Calculated properties

Within GGA-PBEsol, orthorhombic Fr₂BiP₂ (francium bismuth phosphide) [No. 69] is found to have a highest Γ-point phonon frequency of the simulation cell of 479.8 1/cm.
Within HSE, LuSc3B8 [P6/mmm] (remark: doubtful) is found to have a highest Γ-point phonon frequency of the simulation cell of 814.6 1/cm.
tetragonal Sc₂NbVSi₂ (scandium niobium vanadium silicide) [No. 115] was studied in MACE-MPA-0 (machine-learned potential), where its highest Γ-point phonon frequency of the simulation cell equals 321.4 1/cm and its E_mix (ref. ScNbSi and ScVSi, both P4/nmm) equals -12.14 meV/atom.
Within GGA-PBEsol, tetragonal Li₂MnSnSe₄ (lithium manganese tin selenide) [No. 82] (+3% biaxial strain in (001), no Poisson relaxation) is found to have a highest Γ-point phonon frequency of the simulation cell of 310.1 1/cm, a maximum spin magnetic moment on a single atom of 4.183 μB, a strain energy of 8.784 meV/atom and an average in-plane stress (σ_xx + σ_yy)/2 (tensile > 0) of 1.776 GPa.
Within SevenNet-l3i5 (machine-learned potential), K2ZnSe2 [Immm] is found to have a highest Γ-point phonon frequency of the simulation cell of 188.8 1/cm.
Within MACE-MPA-0 (machine-learned potential), orthorhombic BaCd₂Sb₂ (barium cadmium antimonide) [No. 69] is found to have a highest Γ-point phonon frequency of the simulation cell of 133.6 1/cm.
Ta2RhAu3 [Pm] was studied in PET-OMat-S (machine-learned potential), where its highest Γ-point phonon frequency of the simulation cell equals 174.9 1/cm and its E_mix (ref. TaRh₂ and TaAu₂, both Cmcm) equals 26.37 meV/atom.
monoclinic As3 In4 P1 [No. 8] was studied in GGA-PBEsol, where its highest Γ-point phonon frequency of the simulation cell equals 298.7 1/cm and its E_mix (ref. InP and InAs, both P63mc) equals 4.593 meV/atom.
Within PBEsol+D3(BJ), tetragonal CsLiZnS₂ (cesium lithium zinc sulfide) [No. 119] is found to have a highest Γ-point phonon frequency of the simulation cell of 468.0 1/cm.
Ga2SiGeTe2 [Cm] was studied in rVV10, where its highest Γ-point phonon frequency of the simulation cell equals 373.3 1/cm and its E_mix (ref. GaGeTe and GaSiTe, both R3̄m) equals 5.128 meV/atom.
triclinic Ba₂S₃ (barium sulfide) [No. 2] was studied in r²SCAN, where its highest Γ-point phonon frequency of the simulation cell equals 261.2 1/cm.
Within PET-OMat-S (machine-learned potential), tetragonal Pd-In-Ga-Sn compound Pd₂InGaSn₂ [No. 115] is found to have a highest Γ-point phonon frequency of the simulation cell of 176.3 1/cm and an E_mix (ref. PdInSn and PdGaSn, both F4̄3m) of 3.926 meV/atom.
Cs2Li2Cd2Te3Se [C2] was studied in HSE, where its highest Γ-point phonon frequency of the simulation cell equals 301.5 1/cm and its E_mix (ref. CsLiCdTe₂ and CsLiCdSe₂, both I4̄m2) equals 6.156 meV/atom.
Within r²SCAN, CdHg3Se2STe [Cm] is found to have a highest Γ-point phonon frequency of the simulation cell of 243.7 1/cm and an E_mix (ref. CdHg₃Se₃Te and CdHg₃S₃Te, both R3m) of 1.969 meV/atom.
rhombohedral Sr-Ca-Rh-Mg compound SrCa₃Rh₆Mg₂ [No. 160] was studied in r²SCAN, where its highest Γ-point phonon frequency of the simulation cell equals 336.4 1/cm and its E_mix (ref. Ca₂Rh₃Mg and Sr₂Rh₃Mg, both R3̄m) equals 5.296 meV/atom.
L12 HfPt₃ was studied in HSE, where its highest Γ-point phonon frequency of the simulation cell equals 191.3 1/cm.
orthorhombic AgAlSe₂ (silver aluminum selenide) [No. 31] was studied in r²SCAN, where its highest Γ-point phonon frequency of the simulation cell equals 435.9 1/cm.
Within r²SCAN+D3(BJ)-ATM, tetragonal Br1 Cs2 I1 O1 Rb2 [No. 107] is found to have a highest Γ-point phonon frequency of the simulation cell of 239.1 1/cm and an E_mix (ref. Cs₂Rb₂OBr₂ and Cs₂Rb₂OI₂, both I4/mmm) of 3.392 meV/atom.
Within HSE, monoclinic O2 Ra2 Rb2 S1 [No. 12] is found to have a highest Γ-point phonon frequency of the simulation cell of 333.2 1/cm and an E_mix (ref. Rb₂Ra₂O₃ and Rb₂Ra₂S₃, both C2/m) of -9.768 meV/atom.
orthorhombic Br1 Ca1 Cl1 I2 Rb2 [No. 71] was studied in HSE, where its highest Γ-point phonon frequency of the simulation cell equals 267.5 1/cm.
monoclinic O11 Sb2 Ti4 [No. 12] was studied in GGA-PBEsol, where its highest Γ-point phonon frequency of the simulation cell equals 907.4 1/cm.
Within r²SCAN, Cs2TlInO4 [P2/m] is found to have a highest Γ-point phonon frequency of the simulation cell of 449.9 1/cm.
Rb2PdCdHgCl8 [Cm] was studied in r²SCAN, where its highest Γ-point phonon frequency of the simulation cell equals 331.6 1/cm.
Within r²SCAN+D3(BJ), YBO2S [Cmc21] is found to have a highest Γ-point phonon frequency of the simulation cell of 1510 1/cm.